1. bare (100) face of TiN vs. amorphous SiO2 with 4.1 OH per nm², initial uptake of MoO2Br2 after the inhibitor acetylacetone (enol) (100 Pa; a layer with a one-molecule gap in each cell wherever it stays), precursor at 10 Pa: transition-state theory on rev-vdW-DF2//r2SCAN+rVV10 (no better than guessing on published processes) (remark: this method missed its lab check on sticking probabilities; first steps on ideal surfaces, not a film's selectivity; one patch of a glass that a learned potential made; the limits are for a further step that takes 1 s or no time; the slab has a lower form; this approach missed its lab check on selectivity; uptake on TiN(100) is rough) lower limit of the base-10 logarithm of the rate of uptake on TiN(100) relative to that on SiO2 at 250 °C 3.1, lower limit of the base-10 logarithm of the rate of uptake on TiN(100) relative to that on SiO2 at 400 °C 2.7, lower limit of the base-10 logarithm of the rate of uptake on TiN(100) relative to that on SiO2 at 550 °C 2.4, upper limit of the base-10 logarithm of the uptake rate on TiN(100) relative to SiO2 at 250 °C 6.2, upper limit of the base-10 logarithm of the uptake rate on TiN(100) relative to SiO2 at 400 °C 5.2, upper limit of the base-10 logarithm of the uptake rate on TiN(100) relative to SiO2 at 550 °C 4.4